{"compound": "SiI₂CH₃ on Si-terminated hexagonal MoSi₂(101̄1)", "method": "rev-vdW-DF2", "remark": "this method missed its lab check; the surface itself rearranges", "E_form using CH₄, SiH₄, HI and H₂ gases as references [eV]": -2.42}